Simulation summary

Ta₄N₅ [I4/m, No. 87], O at a vacancy trap on the N sublattice, most stable of the nonequivalent N vacancy sites by PBEsol on rescaled r2SCAN geometries (remark: not checked against measurements) => base-10 logarithm of the number of vacancies per host atom needed to bind half of the oxygen atoms at 100 °C -70.6, base-10 logarithm of the number of vacancies per host atom needed to bind half of the oxygen atoms at 400 °C -39.3, base-10 logarithm of the number of vacancies per host atom needed to bind half of the oxygen atoms at 800 °C -24.8
short-circuited TaN(111)/Hf₀.₅Zr₀.₅O₂(001)/TaN(111) capacitor with a polar Pca2_1 film and Ta-terminated electrodes, 8 cation planes thick, ordered alloy, rock-salt TaN strained to fit the film, abrupt single-domain model, polarization counted from cubic fluorite, with 1/2 O removed and 1/2 N added for each outermost cation at its top interface, at the bottom electrode by TASK on r2SCAN+rVV10 geometries (remark: the same calculation in r2SCAN+rVV10 missed its lab check; an electrode reconstructed; a band edge is near the Fermi level in r2SCAN+rVV10, so carriers may spill into the film; electrons in the film probably pin an interface's barrier; includes any change in the interface's bonding) => ΔΦB for electrons (P away from electrode − P toward electrode) -1.00 eV